PtSe2Te2V [P-3m1, No. 164]
functional: rVV10
magnetic moment per atom: 0.2 Bohr magnetons per atom